{"compound": "GeSi3", "space_group": "R-3", "method": "DFT (PBE)", "density of states within about 0.4 eV of the Fermi level [states/eV per atom]": 0.138}
{"compound": "Ga3Al2As2Sb3", "space_group": "Cm", "system": "neutral antimony on the aluminum site (next to 4 Sb), 30-atom supercell", "method": "HSE03", "net spin moment of the cell [μB]": 0.021, "largest spin moment on one atom [μB]": 0.005}
{"compound": "TaTe4", "space_group": "P4/mcc", "system": "(110) face, film 9.4 angstroms in thickness", "method": "DFT (PBEsol)", "work function [eV]": 4.11}
{"compound": "ordered Mg0.75Cd0.25Cu2", "space_group": "P-4m2", "system": "neutral copper on the magnesium site (next to 12 Cu and 4 Mg), relative to the pure elements, supercell of 24 atoms", "method": "PET-OMAD-S (machine-learned potential)", "defect formation energy [eV]": 0.83}
{"compound": "MgSn3O4", "space_group": "I4mm", "system": "two-dimensional structure, thickness 1 layer", "method": "vdW-DF-C09", "energy of formation [eV per atom]": -1.55}
{"compound": "ordered In0.5Ga0.5Se", "space_group": "R3m", "system": "two-dimensional structure, 3 ML", "method": "PBE+D3(BJ)", "theoretical band gap [eV]": 0.72}
{"compound": "NbWS2Se2", "space_group": "P3m1", "method": "rSCAN", "remark": "doubtful", "density of states within about 0.4 eV of the Fermi level [states/eV per atom]": 0.371}
{"compound": "alpha-Zr", "space_group": "P6_3/mmc", "method": "DFT (PBEsol)", "lattice constant a [Å]": 3.181, "lattice constant c [Å]": 5.124, "experiment": "a = 3.23, c = 5.14 Å (hcp, 298 K)"}
{"compound": "orthorhombic MgSiN2", "space_group": "Pna2_1", "system": "(100) face, film 13.3 angstroms in thickness", "method": "DFT-LDA", "electron affinity [eV]": 2.89}
{"compound": "CaCo2Ge2", "space_group": "I4/mmm", "system": "(101) face, film 7.4 angstroms in thickness", "method": "DFT (PBE)", "mean distance to the nearest neighbour [Å]": 2.372, "distance between the film's outermost nuclei [Å]": 6.629, "shortest distance between two atoms [Å]": 2.199}
{"compound": "ordered Ga0.5Al0.5Sb", "space_group": "R3m", "system": "(11-20) face, film 8.8 angstroms in thickness", "method": "DFT (PBE)", "ionization potential [eV]": 4.72}
{"compound": "HfO2", "space_group": "Pbca", "system": "(001) surface, 15.3 Å film", "method": "DFT (PBEsol)", "ionization potential [eV]": 7.26}
{"compound": "MgSiO3", "space_group": "C2/m", "system": "(100) face, film 20.8 angstroms in thickness", "method": "DFT (PBE)", "ionization potential [eV]": 6.54}
{"compound": "NbP", "space_group": "I4_1md", "system": "(110) face, film 4.7 angstroms in thickness", "method": "DFT (PBEsol)", "mean distance to the nearest neighbour [Å]": 2.485, "distance between the film's outermost nuclei [Å]": 3.775, "shortest distance between two atoms [Å]": 2.452}
{"compound": "SnZnSe2", "space_group": "R3m", "system": "two-dimensional structure, 2 ML", "method": "PBE+D3(BJ)", "mean distance to the nearest neighbour [Å]": 2.565, "height between the outermost atoms [Å]": 12.78, "mean spacing of the layers [Å]": 7.886}
{"compound": "Cd4Hg4Te3SSe4", "space_group": "R3m", "method": "PET-OMAD-S (machine-learned potential)", "bulk modulus [GPa]": 46}